Simulation summary

At the DFT (r2SCAN) level, B migration by the interstitial mechanism in MoP (P-6m2) (at the highest saddle for diffusion in three dimensions, B next to 2 P and 2 Mo) shows a partial charge on boron from Bader analysis of -0.12 e and a volume of the B atom's Bader basin of 7.0 Å3.
At the r2SCAN on r2SCAN+rVV10 geometries level, a B atom (bonded to 3 Cl, and to O of the surface) of intact adsorbed BCl3 on β-Si3N4(0001) with 6.0 OH and 6.0 NH per nm² (coverage 0.67 per nm²) (remark: the surface is metastable, as it has a lower form; a bond of the surface opens) shows a Q_Bader of B (ground state) of 2.14 e, a final-state partial charge on B from Bader analysis, including the charge of the core hole of 1.03 e and a Bader electron gain ΔN of the adsorbate in response to core ionization (overestimates the transferred charge) of 0.39.